Simulation summary

DFT-HSE06 run on PtPu2(001) surface (Pnma), 9.2-Å-thick slab (remark: doubtful: it includes the strain energy of another functional's geometry) finished: surface formation energy = 0.79 J/m²
DFT-r2SCAN run on Bi2CaNbO8(010) surface (Cmmm), 7.1-Å-thick slab finished: surface formation energy = 0.54 J/m²
DFT-HSE06 run on CaMg3Zn(010) surface (P21/m), 8.5-Å-thick slab (remark: doubtful: it includes the strain energy of another functional's geometry) finished: surface formation energy = 0.72 J/m²
optPBE-vdW run on AgCu3 (P4/mmm), (110) surface, 9.5 Å film (remark: doubtful: it includes the strain energy of another functional's geometry) finished: surface formation energy = 1.23 J/m²
DFT-PBEsol run on SnTe4Zr(110) surface (Imma), 8.4-Å-thick slab finished: surface formation energy = 0.28 J/m²
SevenNet-l3i5 (machine-learned potential) run on As2SSc3(010) surface (Immm), 8.0-Å-thick slab finished: surface formation energy = 0.54 J/m²
HISS run on Au4NiY5(110) surface (P4/mmm), 5.0-Å-thick slab (remark: doubtful: it includes the strain energy of another functional's geometry) finished: surface formation energy = 1.03 J/m²
AM05 run on AgCuInSc(110) surface (F-43m), 6.9-Å-thick slab (remark: doubtful: it includes the strain energy of another functional's geometry) finished: surface formation energy = 1.42 J/m²